Calculated properties

[r2SCAN] FeCr4Nb5(101) slab in P4/mmm, 12.0 Å thick film: average nearest-neighbour interatomic distance = 2.635 angstrom, film thickness t from the outermost nuclear positions = 11.53 angstrom, minimum nearest-neighbour distance = 2.506 angstrom
[r2SCAN] rock-salt SnTe in Fm-3m, Zr substituting for Sn, 1 in 16: unit-cell edge length a = 6.350 angstrom, volume change per atom = -0.972 %
[r2SCAN+D3(BJ)] GaIn7Se6S2 in P3m1, neutral sulfur vacancy (site 2 of 2), 48-atom cell, μi = μi(pure element): defect formation enthalpy ΔHf = 2.92 eV
[MVS] CsCo2S2 in I4/mmm, (101) surface, 10.7 Å film: electronic DOS in a window of about ±0.2 eV centered on the Fermi energy = 0.586 states/eV per atom, spin polarization near the Fermi level = -99.66 %, largest local magnetic moment (spin contribution) = 2.259 μ_B
[r2SCAN+D3(BJ)-ATM] CuCaBaO3(100) slab in C2/m, 12.4 Å thick film (remark: doubtful): WF = 1.85 eV
[HSE06] YLiPo2(11-20) slab in R-3m, 13.1 Å thick film: calculated smallest direct gap = 1.642 eV
[HSE06] Sn2Al3RhLa3 in P31m, indium on the tin site, 1 of 6 replaced: electronic DOS in a window of about ±0.4 eV centered on the Fermi energy = 0.321 states/eV per atom
[HSE12s] Ti3Ta4NbC4 in P3m1, Zr substituting for Nb, 1 in 4: electronic DOS in a window of about ±0.4 eV centered on the Fermi energy = 0.488 states/eV per atom
[r2SCAN] Rh in Fm-3m: electronic DOS in a window of about ±0.4 eV centered on the Fermi energy = 1.369 states/eV per atom
[HSE06] Ag2Ca3Ba2(110) slab in C2/m, 12.6 Å thick film: WF = 2.51 eV
[r2SCAN] GaInS2 in I4/mcm: calculated band gap = 0.00 eV
[optPBE-vdW] La2Zn4SnGe3 in P-4m2: electronic DOS in a window of about ±0.4 eV centered on the Fermi energy = 0.431 states/eV per atom